tetragonal K2TiOF4 (space group P4mm) was studied in HSE06 (remark: without LO-TO splitting), where its maximum zone-center phonon frequency (no LO-TO splitting) equals 663 cm⁻¹.